GeSb2Se2Te2, 2D sheet by r2SCAN (remark: doubtful) -> ionization potential (IP) 5.85 eV
ordered In0.5Ga0.5Te, 2D sheet by r2SCAN -> ionization potential (IP) 5.59 eV
GaAsP2, 2D sheet, uniaxial Δa/a0 = +1.5%, with a the shortest lattice vector by r2SCAN (remark: doubtful) -> ionization potential (IP) 5.98 eV
molybdenum trioxide, 2D sheet by PBE -> ionization potential (IP) 8.49 eV
SnSSe, sheet, +1% biaxial strain in its plane by PBEsol (remark: doubtful) -> ionization potential (IP) 6.42 eV
Al2BN3, 2D sheet, in-plane εxx = εyy = -2% by PBE+D3 -> ionization potential (IP) 5.33 eV
ordered InSe0.5S0.5, 2D sheet, +4.8% uniaxial strain along the shortest lattice vector, other dimensions fixed by PBE (remark: doubtful) -> ionization potential (IP) 6.02 eV
ordered W0.5Mo0.5Te2, 2D sheet by PBEsol -> ionization potential (IP) 4.85 eV